crystal & symmetry & theory & unscreened free-electron (Drude) plasma energy [eV] & minimum Drude plasma frequency over polarization directions [eV] & lowest plasmon frequency [eV] & solar absorptance of an opaque sample [%] & fraction of daylight transmitted by a 10-nm-thick film [%] & width of the hyperbolic region [eV] \\
\hline
Sc7Ga3N2 & Cmmm & r²SCAN & 2.08 & 1.79 & 14.59 & 51 & 24 & 0.00 \\
Ba$_2$Ag$_4$SnSb$_3$ & P$\bar{4}$m2, No. 115 & r2SCAN+rVV10 & 2.67 & 1.57 & 11.38 & 50 & 35 & 0.00 \\